Simulation summary

orthorhombic Cd3Hg2Se4Te (Imm2, orthorhombic) by Stillinger-Weber (force field) => bulk modulus 50 GPa
TiCo2Ga (Fm-3m) by r²SCAN => bulk modulus 189 GPa